A15 V3Sb (space group Pm-3n), Bi substituting for Sb, 1 in 8; HSE06 hybrid DFT; substitution energy 1.49 eV